Computed values

Crystal & Symmetry & Method & Result \\
\hline
cubic GaYb$_3$C & Pm-3m & r2SCAN & saturation magnetisation μ_0M_s 0.24 T; spin polarization P at the Fermi energy -75 % \\
tetragonal Ga$_4$YCa & I-4m2 & r2SCAN & interband contribution to ε$_2$ at 0.5 eV 30; interband contribution to ε$_2$ at 0.75 eV 15; interband contribution to ε$_2$ at 1 eV 15; interband contribution to ε$_2$ at 1.25 eV 15; interband contribution to ε$_2$ at 1.5 eV 14; interband contribution to ε$_2$ at 2 eV 14 \\
tetragonal RbTlSe$_2$H$_2$ & I4/m & r²SCAN+rVV10 shifted to the HSE06 gap & n(E ⊥ c) at 589 nm 2.61; c-axis refractive index at 589 nm 2.50 \\
tetragonal CdCs$_2$F$_4$ & I4/mmm & r2SCAN & mean Bader charge on cesium atoms 0.91 e; mean Bader charge on cadmium atoms 1.47 e; mean Bader charge on fluorine atoms -0.82 e \\
tetragonal CrRb$_2$Cl$_4$ & I4/mmm & HSE06 & calculated bandgap 0.72 eV \\
orthorhombic Ga$_2$Nb$_3$Ti & Cmmm & r2SCAN & mean ε2 over 800–2500 nm (interband only, no Drude term) 48 \\
rhombohedral Pb$_3$AsO$_4$Br$_3$ & R3m & HSE06 & calculated bandgap 4.54 eV \\
cubic Cs$_2$GeCl$_6$ & Fm-3m & r²SCAN+rVV10 & electric field gradient (EFG) V$_{zz}$ at cesium nuclei 0.00 ×10²¹ V/m²; electric field gradient (EFG) V$_{zz}$ at germanium nuclei 0.00 ×10²¹ V/m²; electric field gradient (EFG) V$_{zz}$ at chlorine nuclei 19.9 ×10²¹ V/m²; η of the EFG at Cl 0.00; magnitude of the Cl quadrupole coupling constant 39.4 MHz; highest nuclear quadrupole resonance frequency of chlorine 19.7 MHz \\
trigonal TaNpBaO$_6$ & P-31c & r²SCAN shifted to the HSE06 gap & photon energy hν at the 1 per micron onset of direct absorption 3.12 eV; calculated E$_{onset}$ − E$_g$ 0.09 eV; photon energy hν at the 10 per micron onset of direct absorption 3.14 eV; direct optical absorption coefficient α at λ = 589 nm 0.00 per μm; maximum theoretical PV efficiency for a 0.5-micrometer-thick absorber (direct absorption only) 2.9 % \\
Gd3MoO7 & P212121 & r²SCAN+U & electron band mass 7.10 m₀ \\
cubic Hf$_3$PTe$_3$ & I4$_1$32 & r2SCAN & electric field gradient (EFG) V$_{zz}$ at hafnium nuclei 6.92 ×10²¹ V/m²; η of the EFG at Hf 0.88; magnitude of the Hf quadrupole coupling constant 564 MHz; highest nuclear quadrupole resonance frequency of hafnium 111 MHz; electric field gradient (EFG) V$_{zz}$ at phosphorus nuclei -0.41 ×10²¹ V/m²; η of the EFG at P 0.00 \\
orthorhombic AlMnV$_2$ & Immm & r2SCAN & bare Drude plasma energy 3.27 eV; minimum Drude plasma frequency over polarization directions 1.97 eV; lowest bulk plasmon energy 16.80 eV; solar absorptance α$_s$ (opaque) 45 %; daylight transmission at 10 nm thickness 15 %; hyperbolic bandwidth 0.00 eV \\